First-principles data

Formula & Case & Method & Remark & Reaction energy (electronic) [eV] & Reaction free energy at 200 °C with each gas at 1 bar [eV] & Reaction free energy at 300 °C with each gas at 1 bar [eV] & Reaction free energy at 400 °C with each gas at 1 bar [eV] \\
\hline
the reaction Pt(CH3)3Cp(g) → Pt(s) + 9/2 C(s) + 7/2 CH4(g) & - & optB88-vdW//rev-vdW-DF2 & this method missed its lab check, putting depositions too far uphill & -4.97 & -6.28 & -6.53 & -6.77 \\
reaction Co(iPr-dad)2(g) + 2 SiCl4(g) + 2 H2(g) → CoSi2(s) + 6 C2H4(g) + 4 HCN(g) + 8 HCl(g) & iPr-dad: 1,4-diisopropyl-1,4-diazabutadiene & optB88-vdW//rev-vdW-DF2 & this method missed its lab check, putting depositions too far uphill & 15.70 & 4.53 & 2.47 & 0.41 \\
reaction WO2Cl2(g) + 8/3 BH3(g) → W(s) + 2/3 BCl3(g) + 2 BH2OH(g) + H2(g) & - & r²SCAN+rVV10//rev-vdW-DF2 & this method missed its lab check, putting depositions too far uphill & -3.88 & -3.54 & -3.51 & -3.48 \\
the reaction Al(CH3CH(CH2)CH3)3(g) + Ru(C6H6)(chd)(g) → RuAl(s) + 2 C6H6(g) + 3 CH3C(CH2)CH3(g) + 5/2 H2(g) & chd: 1,3-cyclohexadiene & rev-vdW-DF2 & this method missed its lab check, putting depositions too far uphill & -0.22 & -4.61 & -5.39 & -6.17 \\
reaction Cu(hfac)(vtms)(g) + [Al(N(CH3)2)3]2(g) → CuAl(s) + Al(N(CH3)2)2(hfac)(g) + vtms(g) + 2 HN(CH3)2(g) + 2 CH3NCH2(g) & hfac: hexafluoroacetylacetonate, vtms: vinyltrimethylsilane, SiC5H12 & rev-vdW-DF2 & this method missed its lab check, putting depositions too far uphill & 2.93 & -0.70 & -1.40 & -2.09 \\
overall reaction TiF$_4$ (g) + 2Si$_2$Cl$_6$ (g) + 6H$_2$ (g) → TiSi$_2$ (s) + 2SiF$_2$ (g) + 12HCl (g) & - & rev-vdW-DF2 & this method missed its lab check, putting depositions too far uphill & 10.92 & 7.04 & 6.26 & 5.49 \\
the reaction 5 MoH2Cp2(g) + 3/2 Si2H6(g) → Mo5Si3(s) + 10 CpH(g) + 9/2 H2(g) & - & rev-vdW-DF2 & this method missed its lab check, putting depositions too far uphill & -2.77 & -8.24 & -9.42 & -10.56 \\
reaction Rh(hfac)(CO)2(g) + 1/4 CH3OH(g) → Rh(s) + Hhfac(g) + 9/4 CO(g) & Hhfac: hexafluoroacetylacetone (enol), hfac: hexafluoroacetylacetonate & rev-vdW-DF2 & this method missed its lab check, putting depositions too far uphill & 1.56 & -0.02 & -0.32 & -0.61 \\